Simulation summary

In2BiAs (space group P-4m2), (112) surface
functional: r2SCAN+rVV10
ionisation energy: 4.54 eV

ErHSe(11-22) surface (space group P-6m2, hexagonal)
functional: r2SCAN+rVV10
remark: 4f levels left out
ionisation energy: 4.99 eV